Simulation summary

Within PET-OMat-S (machine-learned potential), Pt4NiAl4Co (Amm2) (remark: doubtful: the cell and its end members may not have kept one structure) is found to have a mixing energy relative to Pt₄NiAl₅ and Pt₄NiCo₅ in the Cmmm structure of -34.38 meV atom⁻¹.